First-principles data

DD-PBE0 on HSE06 geometries predicts that the Pt-As pair (Pt_Si–As_Si) in diamond cubic Si in Fd-3m, No. 227 (charge -1, spin 1, about C3v symmetry, nucleus: Si with 3 Si at 2.34 to 2.36 Å and 1 As at 2.37 Å, 3.88 Å from the atom with the most spin, mean of 3 alike) (remark: the ground state is unsure; sensitive to the k-mesh) has an integrated spin magnetization in the atom's Voronoi volume of 0.022 electrons.